First-principles data

a CaMg5Se6(010) slab (C2/m) (11.7 Å film) was studied in LDA (remark: doubtful: it includes the strain energy of another functional's geometry), where its surface energy equals 1.03 J/m^2. an Ag2CaZn2(100) slab (I4/mmm) (6.2 Å film) was studied in PBEsol, where its surface energy equals 0.90 J/m^2.